Simulation summary

Formula  Symmetry  Case  Method  Remark  Substitution energy [eV]
trigonal scandium aluminum nitride ScAl₂N₃  #164  N-site C (C_N) (next to 1 Al and 4 Sc), 1-in-18 replacement  BLYP  doubtful: it includes the strain energy of another functional's geometry  4.55
tetragonal lanthanum ruthenium phosphide LaRu₂P₂  #139  La-site Sr (Sr_La), 1-in-5 replacement  GGA-PBE  -  0.71
monoclinic Cd₂SeSO₈  #6  Cd-site In (In_Cd) (site 2 of 2), 1-in-4 replacement  GGA-PBEsol  doubtful: it includes the strain energy of another functional's geometry  0.54
trigonal iridium palladium germanide IrPdGe  #157  Ge-site As (As_Ge) (next to 3 Ir and 6 Pd), 1-in-9 replacement  PET-MAD-S 1.6 (machine-learned potential)  -  -0.03
monoclinic ordered Ge₀.₁₂₅Si₀.₈₇₅  #6  Si-site P (P_Si) (site 1 of 7), 1-in-28 replacement  AM05  doubtful: it includes the strain energy of another functional's geometry  0.27
trigonal WTaS₂Se₂  #156  Se-site Br (Br_Se) (next to 3 W), 1-in-8 replacement  rVV10  doubtful: the cell isn't fully relaxed  0.67
RhCuAl4  I422  Li substituting for Cu, 1 in 4  SevenNet-l3i5 (machine-learned potential)  -  0.49
monoclinic ordered In₀.₄Ga₀.₆P₀.₂As₀.₈  #8  Ga-site Si (Si_Ga) (site 2 of 3), 1-in-9 replacement  WC  doubtful: it includes the strain energy of another functional's geometry  1.04
Pb2TeS  R-3m  Se substituting for S, under -1.5% of biaxial strain in the (0001) plane ({111} on the underlying cubic axes), 1 in 7  SCAN  -  0.04
chalcopyrite CdGeAs2  I-42d  Ga substituting for Ge, 1 in 8  GGA-PBEsol  -  -0.04
wurtzite HgS  P63mc  In substituting for Hg, 1 in 18  PET-OMat-S (machine-learned potential)  -  -1.19
tetragonal intermetallic ThRu₂  #141  Ru-site Fe (Fe_Ru), +1% (001) epitaxial strain, dopant fraction 1/16  MACE-MPA-0 (machine-learned potential)  -  0.15
trigonal tin titanium sulfide SnTiS₄  #164  Ti-site vanadium, 1-in-4 replacement  LDA  doubtful: it includes the strain energy of another functional's geometry  1.82
orthorhombic intermetallic CsAl₃  #22  Al-site Pb (Pb_Al) (4-fold site), 1-in-18 replacement  PET-OMat-S (machine-learned potential)  -  -0.12
Cd2SSe  Pm  P substituting for Se (site 2 of 4), 1 in 8  SevenNet-0+D3(BJ) (machine-learned potential)  -  1.63
InCu3O2  R-3m  Cl substituting for O, 1 in 8  SevenNet-0 (machine-learned potential)  -  1.52
GeSi3C3Sn  P3m1  In substituting for Si (next to 3 C), 1 in 12  PET-OMAD-S (machine-learned potential)  -  0.62
tetragonal cesium silver fluoride CsAgF₃  #140  Cs-site Ba (Ba_Cs), 1-in-6 replacement  r²SCAN+SOC  doubtful: it includes the strain energy of another functional's geometry  -4.21
ordered Bi₂S₁.₅Te₁.₅  -  S-site I (I_S) (3-fold site) in a sheet, 1-in-6 replacement  revPBE+D3(BJ)  doubtful: it includes the strain energy of another functional's geometry  0.07
rhombohedral indium gallium oxide InGaO₃  #161  In-site Hf (Hf_In), 1-in-8 replacement  MACE-MPA-0 (machine-learned potential)  -  -5.06
beta-PbO  Pbcm  Sb substituting for Pb, 1 in 16  PET-OMat-S (machine-learned potential)  doubtful: it includes the strain energy of another functional's geometry  0.09
tetragonal zinc aluminum gallium selenide ZnAlGaSe₄  #82  Ga-site Ge (Ge_Ga), 1-in-5 replacement  PET-OMat-S (machine-learned potential)  -  1.38
Sn4S7Se  R3m  P substituting for S (site 2 of 3), 1 in 14  PET-OMat-S (machine-learned potential)  -  1.70
trigonal hafnium zirconium carbide Hf₂ZrC₃  #164  C-site P (P_C) (next to 3 Hf and 3 Zr), 1-in-12 replacement  PET-MAD-S 1.6 (machine-learned potential)  -  0.05